1. K<sub>3</sub>Cl<sub>2</sub>I (No. 187), pressurized to 8 GPa: DFT (LDA) static dielectric constant ε<sub>0</sub> 4.3